{"compound": "Sn in bcc Mo (at the Σ13 (431)[-111] STGB)", "system": "on Mo sites, solute coverage 3.95 atoms/nm²", "method": "r²SCAN", "minimum Sn-Sn internuclear distance [Å]": 2.73, "min. Sn-Mo interatomic distance, d_min [Å]": 2.78, "Q_Bader of solute Sn [e]": -0.09, "expansion normal to the boundary relative to the clean boundary [Å]": 0.12}